DFT results

CsRbAuP (space group P21/m), neutral P vacancy, 32-atom cell by r²SCAN+D4 (remark: doubtful: the moment doesn't fit the electron count, so bands are partly filled on this k-mesh) → total spin magnetic moment of the cell 0.745 Bohr magnetons, largest atomic spin magnetic moment 0.035 Bohr magnetons